Computed values

CdHgSe$_{5}$Zn$_{3}$ in Imm2, No. 44 was studied in AM05 (remark: doubtful: it includes the strain energy of another functional's geometry), where its heat of formation equals -0.55 eV atom⁻¹.

CsInTe$_{2}$ in I-4m2, No. 119 was studied in PBEsol, where its heat of formation equals -0.66 eV atom⁻¹.